DFT results

Q: What does r²SCAN give for interstitial He in Ag4Zn3Al2 (space group P-1)?
A: The relaxation volume of one He interstitial is 16.9 Å³ and the total magnetic moment of the cell with one extra He atom relative to the pristine cell is 0.00 μ_B.